Calculated properties

At the PBEsol + transition-state theory with r2SCAN vibrations level, CaSi2 (space group R-3m) (0.2 at.% excess Si) (remark: the same calculation in r2SCAN missed its lab check on diffusion in compounds; a lower path may exist) shows a Arrhenius activation energy at 300 °C of the net-transport (not tracer) diffusivity of whole formula units (along c) of 5.80 eV, a log10 of the net-transport (not tracer) diffusivity of whole formula units in cm²/s at 100 °C (along c) of -72.6, a log10 of the net-transport (not tracer) diffusivity of whole formula units in cm²/s at 300 °C (along c) of -46.1 and a log10 of the net-transport (not tracer) diffusivity of whole formula units in cm²/s at 400 °C (along c) of -38.5. At the r2SCAN + transition-state theory with r2SCAN vibrations level, YSi (space group Cmcm) (exactly stoichiometric) (remark: this method missed its lab check on diffusion in compounds; a lower path may exist) shows a Arrhenius activation energy at 300 °C of the net-transport (not tracer) diffusivity of whole formula units (along a) of 4.39 eV, a log10 of the net-transport (not tracer) diffusivity of whole formula units in cm²/s at 100 °C (along a) of -59.1, a log10 of the net-transport (not tracer) diffusivity of whole formula units in cm²/s at 300 °C (along a) of -38.4, a log10 of the net-transport (not tracer) diffusivity of whole formula units in cm²/s at 400 °C (along a) of -32.7, a prefactor of the net-transport (not tracer) diffusivity of whole formula units (along a) of 2 cm²/s and an activation volume of the net-transport (not tracer) diffusivity of whole formula units (along a) of 0.30 atomic volumes. At the RPBE + transition-state theory with r2SCAN vibrations level, Ni5Al3 (space group Cmmm) (0.2 at.% excess Ni, with the a axis shorter than b) (remark: the same calculation in r2SCAN missed its lab check on diffusion in compounds; a lower path may exist; a lower form of the defect may exist) shows a Arrhenius activation energy at 300 °C of the net-transport (not tracer) diffusivity of whole formula units (along a) of 3.00 eV, a log10 of the net-transport (not tracer) diffusivity of whole formula units in cm²/s at 100 °C (along a) of -42.3, a log10 of the net-transport (not tracer) diffusivity of whole formula units in cm²/s at 300 °C (along a) of -28.3 and a log10 of the net-transport (not tracer) diffusivity of whole formula units in cm²/s at 400 °C (along a) of -24.4. At the PBEsol + transition-state theory with r2SCAN vibrations level, Al$_{2}$Ti (space group Cmmm) (stoichiometric compound, cell setting with a < b) (remark: the same calculation in r2SCAN missed its lab check on diffusion in compounds; a lower path may exist) shows a Arrhenius activation energy at 300 °C of the net-transport (not tracer) diffusivity of whole formula units (along a) of 3.80 eV, a log10 of the net-transport (not tracer) diffusivity of whole formula units in cm²/s at 100 °C (along a) of -51.3, a log10 of the net-transport (not tracer) diffusivity of whole formula units in cm²/s at 300 °C (along a) of -33.5 and a log10 of the net-transport (not tracer) diffusivity of whole formula units in cm²/s at 400 °C (along a) of -28.5. At the PBEsol + transition-state theory with r2SCAN vibrations level, Al3Nb (space group I4/mmm) (stoichiometric crystal, D022 structure) (remark: the same calculation in r2SCAN missed its lab check on diffusion in compounds; leaves out a mechanism that could be faster; a lower path may exist) shows a Arrhenius activation energy at 300 °C of the net-transport (not tracer) diffusivity of whole formula units (along c) of 4.95 eV, a log10 of the net-transport (not tracer) diffusivity of whole formula units in cm²/s at 100 °C (along c) of -66.0, a log10 of the net-transport (not tracer) diffusivity of whole formula units in cm²/s at 300 °C (along c) of -42.7 and a log10 of the net-transport (not tracer) diffusivity of whole formula units in cm²/s at 400 °C (along c) of -36.2. According to RPBE + transition-state theory with r2SCAN vibrations, VSi$_{2}$ (space group P6$_{2}$22) (exactly stoichiometric) (remark: the same calculation in r2SCAN missed its lab check on diffusion in compounds; leaves out a mechanism that could be faster; a lower path may exist) has a Arrhenius activation energy at 300 °C of the net-transport (not tracer) diffusivity of whole formula units (in the basal plane) of 6.44 eV, a log10 of the net-transport (not tracer) diffusivity of whole formula units in cm²/s at 100 °C (in the basal plane) of -85.0, a log10 of the net-transport (not tracer) diffusivity of whole formula units in cm²/s at 300 °C (in the basal plane) of -54.7 and a log10 of the net-transport (not tracer) diffusivity of whole formula units in cm²/s at 400 °C (in the basal plane) of -46.3. According to RPBE + transition-state theory with r2SCAN vibrations, RuAl (space group Pm-3m) (0.2 at.% excess Ru) (remark: the same calculation in r2SCAN missed its lab check on diffusion in compounds; uses lower magnetic states in which it wasn't relaxed; a lower path may exist) has a Arrhenius activation energy at 300 °C of the net-transport (not tracer) diffusivity of whole formula units of 3.84 eV, a log10 of the net-transport (not tracer) diffusivity of whole formula units in cm²/s at 100 °C of -56.3, a log10 of the net-transport (not tracer) diffusivity of whole formula units in cm²/s at 300 °C of -38.3 and a log10 of the net-transport (not tracer) diffusivity of whole formula units in cm²/s at 400 °C of -33.2. At the r2SCAN + transition-state theory with r2SCAN vibrations level, Ti$_{5}$Si$_{3}$ (space group P6$_{3}$/mcm) (Ti excess of 0.2 at.%) (remark: this method missed its lab check on diffusion in compounds; a lower path may exist; uses lower magnetic states in which it wasn't relaxed) shows a Arrhenius activation energy at 300 °C of the net-transport (not tracer) diffusivity of whole formula units (in the basal plane) of 4.85 eV, a log10 of the net-transport (not tracer) diffusivity of whole formula units in cm²/s at 100 °C (in the basal plane) of -65.1, a log10 of the net-transport (not tracer) diffusivity of whole formula units in cm²/s at 300 °C (in the basal plane) of -42.2, a log10 of the net-transport (not tracer) diffusivity of whole formula units in cm²/s at 400 °C (in the basal plane) of -35.9, a prefactor of the net-transport (not tracer) diffusivity of whole formula units (in the basal plane) of 3 cm²/s and an activation volume of the net-transport (not tracer) diffusivity of whole formula units (in the basal plane) of 0.23 atomic volumes. According to RPBE + transition-state theory with r2SCAN vibrations, Ni$_{2}$Al$_{3}$ (space group P-3m1) (Ni excess of 0.2 at.%) (remark: the same calculation in r2SCAN missed its lab check on diffusion in compounds; leaves out a mechanism that could be faster; a lower path may exist) has a Arrhenius activation energy at 300 °C of the net-transport (not tracer) diffusivity of whole formula units (along c) of 3.38 eV, a log10 of the net-transport (not tracer) diffusivity of whole formula units in cm²/s at 100 °C (along c) of -46.4, a log10 of the net-transport (not tracer) diffusivity of whole formula units in cm²/s at 300 °C (along c) of -29.7 and a log10 of the net-transport (not tracer) diffusivity of whole formula units in cm²/s at 400 °C (along c) of -25.4. According to RPBE + transition-state theory with r2SCAN vibrations, CoSi2 (space group Fm-3m) (0.2 at.% excess Co) (remark: the same calculation in r2SCAN missed its lab check on diffusion in compounds; a lower path may exist) has a Arrhenius activation energy at 300 °C of the net-transport (not tracer) diffusivity of whole formula units of 3.38 eV. At the r2SCAN + transition-state theory with r2SCAN vibrations level, Al5Mo (space group R-3c) (0.2 at.% excess Mo) (remark: this method missed its lab check on diffusion in compounds; a lower path may exist) shows a Arrhenius activation energy at 300 °C of the net-transport (not tracer) diffusivity of whole formula units (in the basal plane) of 2.19 eV, a log10 of the net-transport (not tracer) diffusivity of whole formula units in cm²/s at 100 °C (in the basal plane) of -32.6, a log10 of the net-transport (not tracer) diffusivity of whole formula units in cm²/s at 300 °C (in the basal plane) of -22.3, a log10 of the net-transport (not tracer) diffusivity of whole formula units in cm²/s at 400 °C (in the basal plane) of -19.4, a prefactor of the net-transport (not tracer) diffusivity of whole formula units (in the basal plane) of 0.001 cm²/s and an activation volume of the net-transport (not tracer) diffusivity of whole formula units (in the basal plane) of 0.78 atomic volumes. According to r2SCAN + transition-state theory with r2SCAN vibrations, PtAl (space group P213) (stoichiometric crystal) (remark: this method missed its lab check on diffusion in compounds; a lower path may exist) has a Arrhenius activation energy at 300 °C of the net-transport (not tracer) diffusivity of whole formula units of 3.96 eV, a log10 of the net-transport (not tracer) diffusivity of whole formula units in cm²/s at 100 °C of -53.0, a log10 of the net-transport (not tracer) diffusivity of whole formula units in cm²/s at 300 °C of -34.3, a log10 of the net-transport (not tracer) diffusivity of whole formula units in cm²/s at 400 °C of -29.2, a prefactor of the net-transport (not tracer) diffusivity of whole formula units of 3 cm²/s and an activation volume of the net-transport (not tracer) diffusivity of whole formula units of 1.01 atomic volumes. At the RPBE + transition-state theory with r2SCAN vibrations level, AuAl (space group P2$_{1}$/m) (0.2 at% Al above stoichiometry, axes chosen so that β = 92°) (remark: the same calculation in r2SCAN missed its lab check on diffusion in compounds; a lower path may exist) shows a Arrhenius activation energy at 300 °C of the net-transport (not tracer) diffusivity of whole formula units (across (100)) of 1.71 eV, a log10 of the net-transport (not tracer) diffusivity of whole formula units in cm²/s at 100 °C (across (100)) of -22.0, a log10 of the net-transport (not tracer) diffusivity of whole formula units in cm²/s at 300 °C (across (100)) of -14.9 and a log10 of the net-transport (not tracer) diffusivity of whole formula units in cm²/s at 400 °C (across (100)) of -12.7. According to RPBE + transition-state theory with r2SCAN vibrations, CuAl$_{2}$ (space group I4/mcm) (Al excess of 0.2 at.%) (remark: the same calculation in r2SCAN missed its lab check on diffusion in compounds; a lower path may exist) has a Arrhenius activation energy at 300 °C of the net-transport (not tracer) diffusivity of whole formula units (in the basal plane) of 1.78 eV, a log10 of the net-transport (not tracer) diffusivity of whole formula units in cm²/s at 100 °C (in the basal plane) of -24.5, a log10 of the net-transport (not tracer) diffusivity of whole formula units in cm²/s at 300 °C (in the basal plane) of -16.1 and a log10 of the net-transport (not tracer) diffusivity of whole formula units in cm²/s at 400 °C (in the basal plane) of -13.8. At the RPBE + transition-state theory with r2SCAN vibrations level, Al$_{8}$Mo$_{3}$ (space group C2/m) (0.2 at% Al above stoichiometry, axes chosen so that β = 101°) (remark: the same calculation in r2SCAN missed its lab check on diffusion in compounds; a lower path may exist) shows a Arrhenius activation energy at 300 °C of the net-transport (not tracer) diffusivity of whole formula units (along a) of 4.29 eV, a log10 of the net-transport (not tracer) diffusivity of whole formula units in cm²/s at 100 °C (along a) of -59.5, a log10 of the net-transport (not tracer) diffusivity of whole formula units in cm²/s at 300 °C (along a) of -39.2 and a log10 of the net-transport (not tracer) diffusivity of whole formula units in cm²/s at 400 °C (along a) of -33.7. At the PBEsol + transition-state theory with r2SCAN vibrations level, Mo$_{5}$Si$_{3}$ (space group I4/mcm) (Mo excess of 0.2 at.%) (remark: the same calculation in r2SCAN missed its lab check on diffusion in compounds; a lower path may exist) shows a Arrhenius activation energy at 300 °C of the net-transport (not tracer) diffusivity of whole formula units (in the basal plane) of 5.32 eV, a log10 of the net-transport (not tracer) diffusivity of whole formula units in cm²/s at 100 °C (in the basal plane) of -72.1, a log10 of the net-transport (not tracer) diffusivity of whole formula units in cm²/s at 300 °C (in the basal plane) of -47.0 and a log10 of the net-transport (not tracer) diffusivity of whole formula units in cm²/s at 400 °C (in the basal plane) of -40.1. According to r2SCAN + transition-state theory with r2SCAN vibrations, Rh2Si (space group Pnma) (stoichiometric crystal) (remark: this method missed its lab check on diffusion in compounds; a lower path may exist) has a Arrhenius activation energy at 300 °C of the net-transport (not tracer) diffusivity of whole formula units (along a) of 4.08 eV, a log10 of the net-transport (not tracer) diffusivity of whole formula units in cm²/s at 100 °C (along a) of -54.4, a log10 of the net-transport (not tracer) diffusivity of whole formula units in cm²/s at 300 °C (along a) of -35.2, a log10 of the net-transport (not tracer) diffusivity of whole formula units in cm²/s at 400 °C (along a) of -29.9, a prefactor of the net-transport (not tracer) diffusivity of whole formula units (along a) of 4 cm²/s and an activation volume of the net-transport (not tracer) diffusivity of whole formula units (along a) of 1.28 atomic volumes. At the PBEsol + transition-state theory with r2SCAN vibrations level, Zr$_{2}$Si (space group I4/mcm) (Zr excess of 0.2 at.%) (remark: the same calculation in r2SCAN missed its lab check on diffusion in compounds; a lower path may exist) shows a Arrhenius activation energy at 300 °C of the net-transport (not tracer) diffusivity of whole formula units (along c) of 2.09 eV, a log10 of the net-transport (not tracer) diffusivity of whole formula units in cm²/s at 100 °C (along c) of -33.8, a log10 of the net-transport (not tracer) diffusivity of whole formula units in cm²/s at 300 °C (along c) of -23.9 and a log10 of the net-transport (not tracer) diffusivity of whole formula units in cm²/s at 400 °C (along c) of -21.1. According to r2SCAN + transition-state theory with r2SCAN vibrations, NiSi (space group Pnma) (Si excess of 0.2 at.%) (remark: this method missed its lab check on diffusion in compounds; a lower path may exist) has a Arrhenius activation energy at 300 °C of the net-transport (not tracer) diffusivity of whole formula units (along a) of 2.69 eV, a log10 of the net-transport (not tracer) diffusivity of whole formula units in cm²/s at 100 °C (along a) of -38.6, a log10 of the net-transport (not tracer) diffusivity of whole formula units in cm²/s at 300 °C (along a) of -25.8, a log10 of the net-transport (not tracer) diffusivity of whole formula units in cm²/s at 400 °C (along a) of -22.3, a prefactor of the net-transport (not tracer) diffusivity of whole formula units (along a) of 0.006 cm²/s and an activation volume of the net-transport (not tracer) diffusivity of whole formula units (along a) of 0.68 atomic volumes. At the RPBE + transition-state theory with r2SCAN vibrations level, Cu$_{3}$Al (space group Pmmn) (0.2 at.% off stoichiometry on the Al-rich side, lattice constants a < b) (remark: the same calculation in r2SCAN missed its lab check on diffusion in compounds; leaves out a mechanism that could be faster; a lower path may exist) shows a Arrhenius activation energy at 300 °C of the net-transport (not tracer) diffusivity of whole formula units (along c) of 1.57 eV, a log10 of the net-transport (not tracer) diffusivity of whole formula units in cm²/s at 100 °C (along c) of -24.1, a log10 of the net-transport (not tracer) diffusivity of whole formula units in cm²/s at 300 °C (along c) of -17.0 and a log10 of the net-transport (not tracer) diffusivity of whole formula units in cm²/s at 400 °C (along c) of -14.9. At the RPBE + transition-state theory with r2SCAN vibrations level, ZrSi (space group Cmcm) (Zr excess of 0.2 at.%) (remark: the same calculation in r2SCAN missed its lab check on diffusion in compounds; a lower path may exist) shows a Arrhenius activation energy at 300 °C of the net-transport (not tracer) diffusivity of whole formula units (along a) of 3.90 eV, a log10 of the net-transport (not tracer) diffusivity of whole formula units in cm²/s at 100 °C (along a) of -54.7, a log10 of the net-transport (not tracer) diffusivity of whole formula units in cm²/s at 300 °C (along a) of -36.2 and a log10 of the net-transport (not tracer) diffusivity of whole formula units in cm²/s at 400 °C (along a) of -31.2. According to r2SCAN + transition-state theory with r2SCAN vibrations, CaSi (space group Cmcm) (exactly stoichiometric) (remark: this method missed its lab check on diffusion in compounds; uses lower magnetic states in which it wasn't relaxed; a lower path may exist) has a Arrhenius activation energy at 300 °C of the net-transport (not tracer) diffusivity of whole formula units (along c) of 2.67 eV, a log10 of the net-transport (not tracer) diffusivity of whole formula units in cm²/s at 100 °C (along c) of -36.6, a log10 of the net-transport (not tracer) diffusivity of whole formula units in cm²/s at 300 °C (along c) of -24.0, a log10 of the net-transport (not tracer) diffusivity of whole formula units in cm²/s at 400 °C (along c) of -20.5, a prefactor of the net-transport (not tracer) diffusivity of whole formula units (along c) of 0.3 cm²/s and an activation volume of the net-transport (not tracer) diffusivity of whole formula units (along c) of 1.31 atomic volumes. According to r2SCAN + transition-state theory with r2SCAN vibrations, Al3Ta (space group I4/mmm) (0.2 at.% excess Ta, D022 structure) (remark: this method missed its lab check on diffusion in compounds; a lower path may exist) has a Arrhenius activation energy at 300 °C of the net-transport (not tracer) diffusivity of whole formula units (in the basal plane) of 2.56 eV, a log10 of the net-transport (not tracer) diffusivity of whole formula units in cm²/s at 100 °C (in the basal plane) of -38.5, a log10 of the net-transport (not tracer) diffusivity of whole formula units in cm²/s at 300 °C (in the basal plane) of -26.4, a log10 of the net-transport (not tracer) diffusivity of whole formula units in cm²/s at 400 °C (in the basal plane) of -23.1, a prefactor of the net-transport (not tracer) diffusivity of whole formula units (in the basal plane) of 0.0001 cm²/s and an activation volume of the net-transport (not tracer) diffusivity of whole formula units (in the basal plane) of 0.82 atomic volumes. At the PBEsol + transition-state theory with r2SCAN vibrations level, Al$_{2}$Lu (space group Fd-3m) (Al excess of 0.2 at.%) (remark: the same calculation in r2SCAN missed its lab check on diffusion in compounds; a lower path may exist) shows a Arrhenius activation energy at 300 °C of the net-transport (not tracer) diffusivity of whole formula units of 2.79 eV, a log10 of the net-transport (not tracer) diffusivity of whole formula units in cm²/s at 100 °C of -36.5, a log10 of the net-transport (not tracer) diffusivity of whole formula units in cm²/s at 300 °C of -24.2 and a log10 of the net-transport (not tracer) diffusivity of whole formula units in cm²/s at 400 °C of -20.6. According to PBEsol + transition-state theory with r2SCAN vibrations, RhSi (space group P2$_{1}$3) (exactly stoichiometric) (remark: the same calculation in r2SCAN missed its lab check on diffusion in compounds; a lower path may exist) has a Arrhenius activation energy at 300 °C of the net-transport (not tracer) diffusivity of whole formula units of 3.75 eV, a log10 of the net-transport (not tracer) diffusivity of whole formula units in cm²/s at 100 °C of -50.3, a log10 of the net-transport (not tracer) diffusivity of whole formula units in cm²/s at 300 °C of -32.6 and a log10 of the net-transport (not tracer) diffusivity of whole formula units in cm²/s at 400 °C of -27.7. At the PBEsol + transition-state theory with r2SCAN vibrations level, LuSi (space group Cmcm) (0.2 at.% excess Lu) (remark: the same calculation in r2SCAN missed its lab check on diffusion in compounds; a lower path may exist) shows a Arrhenius activation energy at 300 °C of the net-transport (not tracer) diffusivity of whole formula units (along c) of 2.22 eV, a log10 of the net-transport (not tracer) diffusivity of whole formula units in cm²/s at 100 °C (along c) of -33.6, a log10 of the net-transport (not tracer) diffusivity of whole formula units in cm²/s at 300 °C (along c) of -23.1 and a log10 of the net-transport (not tracer) diffusivity of whole formula units in cm²/s at 400 °C (along c) of -20.2. At the PBEsol + transition-state theory with r2SCAN vibrations level, Re2Al (space group I4/mmm) (stoichiometric crystal) (remark: the same calculation in r2SCAN missed its lab check on diffusion in compounds; a lower path may exist) shows a Arrhenius activation energy at 300 °C of the net-transport (not tracer) diffusivity of whole formula units (in the basal plane) of 5.54 eV, a log10 of the net-transport (not tracer) diffusivity of whole formula units in cm²/s at 100 °C (in the basal plane) of -73.7, a log10 of the net-transport (not tracer) diffusivity of whole formula units in cm²/s at 300 °C (in the basal plane) of -47.7 and a log10 of the net-transport (not tracer) diffusivity of whole formula units in cm²/s at 400 °C (in the basal plane) of -40.4. At the r2SCAN + transition-state theory with r2SCAN vibrations level, Al$_{3}$V (space group I4/mmm) (0.2 at% Al above stoichiometry, D0_22 (tI8) polymorph) (remark: this method missed its lab check on diffusion in compounds; a lower path may exist; uses lower magnetic states in which it wasn't relaxed) shows a Arrhenius activation energy at 300 °C of the net-transport (not tracer) diffusivity of whole formula units (along c) of 4.87 eV, a log10 of the net-transport (not tracer) diffusivity of whole formula units in cm²/s at 100 °C (along c) of -64.9, a log10 of the net-transport (not tracer) diffusivity of whole formula units in cm²/s at 300 °C (along c) of -41.9, a log10 of the net-transport (not tracer) diffusivity of whole formula units in cm²/s at 400 °C (along c) of -35.5, a prefactor of the net-transport (not tracer) diffusivity of whole formula units (along c) of 8 cm²/s and an activation volume of the net-transport (not tracer) diffusivity of whole formula units (along c) of 1.44 atomic volumes. At the PBEsol + transition-state theory with r2SCAN vibrations level, Pd$_{2}$Si (space group P-62m) (Si excess of 0.2 at.%) (remark: the same calculation in r2SCAN missed its lab check on diffusion in compounds; a lower path may exist; the crystal distorts easily, so it may depend on the cell) shows a Arrhenius activation energy at 300 °C of the net-transport (not tracer) diffusivity of whole formula units (in the basal plane) of 2.56 eV. At the PBEsol + transition-state theory with r2SCAN vibrations level, TiSi2 (space group Cmcm) (0.2 at.% excess Ti) (remark: the same calculation in r2SCAN missed its lab check on diffusion in compounds; leaves out a mechanism that could be faster; a lower path may exist) shows a Arrhenius activation energy at 300 °C of the net-transport (not tracer) diffusivity of whole formula units (along c) of 5.14 eV, a log10 of the net-transport (not tracer) diffusivity of whole formula units in cm²/s at 100 °C (along c) of -66.7, a log10 of the net-transport (not tracer) diffusivity of whole formula units in cm²/s at 300 °C (along c) of -42.5 and a log10 of the net-transport (not tracer) diffusivity of whole formula units in cm²/s at 400 °C (along c) of -35.8. At the r2SCAN + transition-state theory with r2SCAN vibrations level, HfSi (space group Pnma) (exactly stoichiometric) (remark: this method missed its lab check on diffusion in compounds; a lower path may exist) shows a Arrhenius activation energy at 300 °C of the net-transport (not tracer) diffusivity of whole formula units (along a) of 6.08 eV, a log10 of the net-transport (not tracer) diffusivity of whole formula units in cm²/s at 100 °C (along a) of -81.6, a log10 of the net-transport (not tracer) diffusivity of whole formula units in cm²/s at 300 °C (along a) of -53.0, a log10 of the net-transport (not tracer) diffusivity of whole formula units in cm²/s at 400 °C (along a) of -45.0, a prefactor of the net-transport (not tracer) diffusivity of whole formula units (along a) of 3 cm²/s and an activation volume of the net-transport (not tracer) diffusivity of whole formula units (along a) of 1.61 atomic volumes. At the RPBE + transition-state theory with r2SCAN vibrations level, Ni$_{2}$Si (space group Pnma) (Ni excess of 0.2 at.%) (remark: the same calculation in r2SCAN missed its lab check on diffusion in compounds; a lower path may exist) shows a Arrhenius activation energy at 300 °C of the net-transport (not tracer) diffusivity of whole formula units (along b) of 1.82 eV, a log10 of the net-transport (not tracer) diffusivity of whole formula units in cm²/s at 100 °C (along b) of -26.9, a log10 of the net-transport (not tracer) diffusivity of whole formula units in cm²/s at 300 °C (along b) of -18.1 and a log10 of the net-transport (not tracer) diffusivity of whole formula units in cm²/s at 400 °C (along b) of -15.8.